DFT results

compound	space group	functional	transverse elastic wave velocity in the polycrystal [km/s]	Debye temperature (elastic) [K]
CuAu-type In0.5Ga0.5P	-	GFN1-xTB (tight binding)	2.704	311.9
orthorhombic Mg2BiSb3O12	Cmm2	r²SCAN	3.852	563.9